Simulation summary

r2SCAN gives BaPBr (Cc) (remark: doubtful) a reciprocal of the direction-averaged inverse hole effective mass of 1.155 mₑ.

PET-MAD-S 1.6 (machine-learned potential) gives PdPtGeSi (Pm, monoclinic) (2/2 superlattice) a formation energy of -0.51 eV per atom.

SevenNet-l3i5 (machine-learned potential) gives TiSnSe4 (I-4) (1 + 1 superlattice) a Hill shear modulus of 4.86 GPa, an E_VRH of 12.67 GPa, a Γ-point frequency of the computational cell's topmost phonon branch of 311.0 cm⁻¹, a Poisson's ratio νH in the Hill approximation of 0.303, a polycrystalline longitudinal sound velocity of 2.057 km s⁻¹ and a S-wave velocity of the polycrystalline material of 1.094 km s⁻¹.

PBE predicts that ordered Ta₀.₅Nb₀.₅N (Pmm2, orthorhombic) (4/4 superlattice) has an electron effective mass of 0.52 mₑ.

PBEsol gives HfZrCr₂C₂N₂ (P3m1, trigonal) (2/2 superlattice) a DOS within ~0.4 eV of EF of 0.662 states/eV per atom, a spin polarisation of the electronic states near the Fermi level of 49.84 % and a maximum local spin moment of 1.468 μ_B.

LDA predicts that a two-dimensional (2D) nanosheet of GaS (2L, parallel orientation, S eclipsing S) has an ionization energy of 6.22 eV.

WC gives ZrWC (P3m1, trigonal) a calculated band gap of 0.00 eV.

PBE predicts that PtPdSi₂ (Pmc2₁, orthorhombic) has a DOS within ~0.4 eV of EF of 0.266 states/eV per atom.